Computed values

Task: estimate the PBEsol ΔSCF on HSE06 geometries result for a Si atom (bonded to 1 H at 1.49 Å and 3 Si at 2.35 to 2.38 Å; 4.2 Å from the defect's centre; 0.9 Å into the Si from the interface) at interstitial H (charge +1; 0.1 Å into the amorphous SiO2 from the interface) in a stack of SiO$_2$/Si(110) (remark: atoms' shifts narrowly missed their lab check; one small model of the interface; atoms move off their sites; the frozen core made Si's shifts 12% too large in test molecules).
Answer: silicon 2p core-electron binding energy relative to its average inside the Si with the defect absent 0.35 eV, Si 2p binding energy shift due to initial-state effects, relative to the line averaged over the silicon interior before the defect is introduced 0.07 eV and Si 2p final-state shift, referenced to the mean peak position in the interior of the pristine Si 0.28 eV